Calculated properties

formula & symmetry & case & functional & remark & result \\
\hline
amorphous Al2O3 with 7.2 OH per nm² & - & reaction [C5H7O2]* + Ru(EtCp)2 → EtCp* + [C5H7O2]Ru(EtCp)* (Ru(EtCp)2 = bis(ethylcyclopentadienyl)ruthenium) at a full inhibitor layer of acetylacetone (enol) (bound by Hacac + OH* → C5H7O2* + H2O; 3.6 per nm²), less one molecule per cell,, 1.11 nm² cell, gas at 10 Pa & transition-state theory on HSE06-D3(BJ)//r2SCAN+rVV10 & not checked against measurements; from a constrained structure, not a true saddle; one patch of a glass that a learned potential made; the final products' energy is unknown; the slab has a lower form; with estimated vibrations & common logarithm of the net per-site reaction rate in s⁻¹ at 150 °C, competition from other reactions ignored -71.0; common logarithm of the net per-site reaction rate in s⁻¹ at 250 °C, competition from other reactions ignored -57.9; common logarithm of the net per-site reaction rate in s⁻¹ at 350 °C, competition from other reactions ignored -49.0 \\
a parallel bilayer of Bi2Se3 on InSe sliding from AbbA BcAbC to AbbA CaBcA stacking & - & sites lettered from the bottom, anions in capitals, strained to a common lattice & r2SCAN+rVV10 & not checked against measurements & sliding barrier (out of AbbA CaBcA stacking) 22.46 meV per unit cell; sliding barrier per area (out of AbbA CaBcA stacking) 1.564 meV/Å²; sliding barrier (out of AbbA BcAbC stacking) 20.27 meV per unit cell; peak interlayer shear stress (out of AbbA CaBcA stacking) 332 MPa \\
the gas-phase reaction SiH3(OiPr) → SiH3 + OiPr & - & - & a collision-limit estimate on CCSD(T)//PBE0-D3(BJ) & not checked against measurements & upper limit of log10 k∞ (k∞ in s⁻¹) at 200 °C -33.4; upper limit of log10 k∞ (k∞ in s⁻¹) at 300 °C -24.3; upper limit of log10 k∞ (k∞ in s⁻¹) at 400 °C -18.0 \\
gaseous Rh(hfac)⁺ & - & doublet, cation of: (hexafluoroacetylacetonato)rhodium & ωB97X-D3(BJ) & - & charge on the Rh atom from Hirshfeld population analysis (HPA) 0.86 e; Hirshfeld charge on the hexafluoroacetylacetonato ligand 0.14 e; unpaired spin population on rhodium from Hirshfeld analysis 0.99; Hirshfeld spin population on the hexafluoroacetylacetonato ligand 0.01 \\
S at the Σ11 (113)[1-10] STGB of Rh (fcc) & - & interstitial solute, 1.19×10¹⁴ atoms/cm² & r2SCAN + Landauer transport & this method missed its lab check on pure metals' clean boundaries; may not be converged & excess specific resistance relative to the clean boundary 0.039 fΩ m²; Sharvin-corrected specific resistance 0.233 fΩ m²; mean electron reflectance 35.5 %; Landauer–Büttiker conductance per unit area 1.523 ×10¹⁵ S/m² \\
ZnCl2 on amorphous InGaZnO4 with 6.9 OH/nm² & - & undissociated, 0.86 molecules/nm² & r2SCAN+rVV10 & one small patch, and a learned potential made the glass; the surface is metastable, as it has a lower form; a bond of the surface opens & Bader charge on the adsorbate (net, positive for electron loss) -0.07 e; vacuum energy level shift on adsorption 0.28 eV \\
wurtzite GaN containing 41.7 at.% yttrium relative to total cations & - & 0 GPa, Ga28Y20N48 quasirandom supercell, single configuration & r2SCAN & not checked against measurements & c-axis longitudinal acoustic velocity with piezoelectric stiffening 6.23 km/s \\
AlN(0001) with three NH2 and one NH3 per four outermost Al atoms, one on each & - & Si atom (in Cl5Si2; bonded to 2 Cl and Si, and to N of the surface) of reacted Si2Cl6 (split into Cl5H2NSi2 (with NH2 from the slab, with no bond to the surface) and Cl (on Al)), θ = 1.00 nm⁻² & r2SCAN on r2SCAN+rVV10 geometries & the slab has an unscreened polarization field; other products may be lower & Bader atomic charge q(Si) in the electronic ground state 2.46 e; QTAIM charge of Si in the presence of the core hole, including the hole's charge 1.62 e; ΔN_Bader of the adsorbate (core-hole state minus ground state, overestimates charge transfer) 0.31 \\
HfOsSi & P-62m & r2SCAN structure & r2SCAN + spin-orbit coupling & - & ρλ along the a axis at constant λ 37.4 ×10⁻¹⁶ Ω m²; ρ₀λ product along c (constant mean free path approximation) 6.76 ×10⁻¹⁶ Ω m²; ρ0λ from the directionally averaged conductivity in the constant-mean-free-path approximation 14.9 ×10⁻¹⁶ Ω m² \\
bare Si(100), with buckled dimers (p(2×2)) & - & reaction PH3 → PH2* + H*, 1.18 nm² cell & HSE06-D3(BJ)//r2SCAN+rVV10 & r2SCAN+rVV10 missed its lab check on barriers; a lower path may exist & Ea from the adsorbed state 0.52 eV; ETS − E(separated reactants) -0.90 eV \\
bare Al(111) & - & C atom (bonded to H, N and C; one of 2 alike) of intact adsorbed pyridine, coverage 0.91 per nm² & PBEsol ΔSCF on r2SCAN+rVV10 geometries & not checked against measurements & core-level C 1s binding-energy shift (relative to C bonded to H, N and C in gaseous pyridine, after adding the adsorbate-free surface's work function) -1.94 eV \\
dissociation of adsorbed Ni(CH3NC(CH3)NCH2) into Ni* and CH3NC(CH3)NCH2* on Ni(111) & - & - & harmonic transition-state theory on RPBE//rev-vdW-DF2 & - & base-10 logarithm of the forward reaction rate constant in s⁻¹ at 200 °C 4.5; base-10 logarithm of the forward reaction rate constant in s⁻¹ at 300 °C 5.9; base-10 logarithm of the forward reaction rate constant in s⁻¹ at 400 °C 6.8; base-10 logarithm of the per-site reverse rate constant in s⁻¹ at 300 °C and unit coverages 9.5 \\
bixbyite In2O3 & Ia-3 & Ga_{In}, charge +1, spin 1/2, on the In site with 6 O at a mean 2.18 Å, about C1 symmetry, nucleus: In with 6 O at 2.11 to 2.26 Å, 4.81 Å from the atom with the most spin & HSE06 & the isotropic part lacks core polarization & A(¹¹⁵In) principal value (smallest in magnitude) -38.3 MHz; intermediate-magnitude principal value of the ¹¹⁵In hyperfine tensor -42.4 MHz; ¹¹⁵In HFC tensor principal value of greatest magnitude -43.1 MHz \\
a free-standing (0001) film of 4 cation layers cut from wurtzite (P63mc) GaN & - & 2×2 cell, with 1 × (N³⁻ added on the positive face and N³⁻ taken off on the negative face) per 35 Å² cell & r2SCAN on r2SCAN+rVV10 geometries & not checked against measurements; unsure, as the film's gap is nearly or fully closed in r2SCAN+rVV10 & γ_surf (mean of both faces) 2.79 J/m²; E_rel (ref. bulk WZ, P63mc) 764.5 meV per cation; vacuum level on the side the polarization points toward minus that on the opposite side -0.76 eV \\
the gas-phase dissociation ScOF⁻ → ScF + O⁻ & - & - & ωB97M-V//ωB97X-D3(BJ) & not checked against measurements; spin-contaminated & fragmentation energy at 0 K 6.21 eV \\
the Al vacancy on Al-terminated θ-CuAl2(211) & - & ideal cut, lowest-energy termination & PBEsol + transition-state theory with r2SCAN vibrations & the same calculation in r2SCAN missed its lab check on pure metals' adatoms; this ideal face wouldn't be stable in equilibrium & log10 of the single-defect diffusivity transverse to [-111] in cm² s⁻¹ at 300 °C -7.1; log10 of the surface-layer thickness–diffusivity product for mass transport (δD, cm^3 s^-1), 100 °C, across [-111], at exact stoichiometry -23.9; log10 of the surface-layer thickness–diffusivity product for mass transport (δD, cm^3 s^-1), 300 °C, across [-111], at exact stoichiometry -18.8; log10 of the surface-layer thickness–diffusivity product for mass transport (δD, cm^3 s^-1), 400 °C, across [-111], at exact stoichiometry -17.4 \\
gaseous GeCl(OH)3 & - & name: chlorotrihydroxygermane & B2GP-PLYP-D3(BJ)//ωB97X-D3(BJ) & not checked against measurements & vertical IP 11.96 eV; first adiabatic ionization energy 11.08 eV; electron affinity E(optimized neutral) − E(optimized anion) 0.79 eV; VDE (anion) 3.14 eV \\
reaction TeOCl2⁺(g) → TeCl2(g) + O⁺(g) & - & - & ωB97M-V//ωB97X-D3(BJ) & not checked against measurements & fragmentation energy at 0 K 7.12 eV \\
gaseous Pd(CO)⁺ & - & doublet, cation of: carbonylpalladium & ωB97X-D3(BJ) & - & harmonic normal-mode frequency no. 1 of 4 counted from the lowest 290 cm-1; harmonic normal-mode frequency no. 2 of 4 counted from the lowest 291 cm-1; harmonic normal-mode frequency no. 3 of 4 counted from the lowest 322 cm-1; harmonic normal-mode frequency no. 4 of 4 counted from the lowest 2332 cm-1 \\
AlI* on Al/Ni-terminated NiAl(110) precovered with 3.2 I*/nm² & - & periodic surface cell of 0.94 square nanometres & rev-vdW-DF2 & - & shortest interfacial Al–Ni bond, adsorbate Al to surface Ni 2.34 Å; nearest-neighbor distance from adsorbate Al to surface Al 2.79 Å; d(Al–I) in the adsorbate 2.49 Å \\
elementary step CH4* + * → CH3* + H* on Mo3Si(110) with Si termination & - & - & harmonic transition-state theory on r2SCAN+rVV10//rev-vdW-DF2 & the same calculation in rev-vdW-DF2 missed its lab check on barriers; the barrier may be too low, as DFT didn't follow the whole path & base-10 logarithm of the forward reaction rate constant in s⁻¹ at 200 °C -1.0; base-10 logarithm of the forward reaction rate constant in s⁻¹ at 300 °C 0.9; base-10 logarithm of the forward reaction rate constant in s⁻¹ at 400 °C 2.2; base-10 logarithm of the per-site reverse rate constant in s⁻¹ at 300 °C and unit coverages 4.5; log10 of the reaction probability per gas-surface collision at 300 °C -10.2 \\
H-terminated Ge(100)-(2×1) (one H per dimer atom) & - & etch step (*Ge)2(*GeH)GeF + HF(g) + H2O(g) → (*Ge)2GeF2 + *GeH2 + H2O(g) (HF breaking the Ge-Ge dimer bond, with H2O as the proton's relay), lateral cell size: 1.28 nm² & transition-state theory on rev-vdW-DF2//r2SCAN+rVV10 & r2SCAN+rVV10 missed its lab check on barriers & common logarithm of the rate coefficient in s⁻¹ for crossing the barrier from the adsorbed state at 25 °C -6.9; common logarithm of the rate coefficient in s⁻¹ for crossing the barrier from the adsorbed state at 250 °C 0.9; common logarithm of the rate coefficient in s⁻¹ for crossing the barrier from the adsorbed state at 600 °C 5.1 \\
CH2C(C)C(C)CHO* → CH2C(C)C(C)CO* + H* on Ru(0001) & - & - & harmonic transition-state theory on optB88-vdW//rev-vdW-DF2 & the same calculation in rev-vdW-DF2 missed its lab check on barriers & base-10 logarithm of the forward reaction rate constant in s⁻¹ at 200 °C 6.9; base-10 logarithm of the forward reaction rate constant in s⁻¹ at 300 °C 8.1; base-10 logarithm of the forward reaction rate constant in s⁻¹ at 400 °C 9.0; base-10 logarithm of the per-site reverse rate constant in s⁻¹ at 300 °C and unit coverages 8.0 \\
non-crystalline SiC hydrogenated to 42 at.% H (cell formula Si40C44H60) & - & reaction Si-H + H2 → Si-H + H2 of one molecule with one Si-H bond, for one representative 1.48 Å bond, attacked Si with Si–H 1.48 Å and Si–C 1.84, 1.88 and 1.95 Å, leaving H bonded to 1 Si & rev-vdW-DF2 on r2SCAN+rVV10 geometries & the same calculation in r2SCAN+rVV10 missed its lab check on reaction energies; the glass is a bond-switching model; an exchange, so it measures only a rearrangement of the glass & overall reaction energy from the separated molecule and glass to the reacted glass and gaseous by-product (negative if exothermic) 0.00 eV \\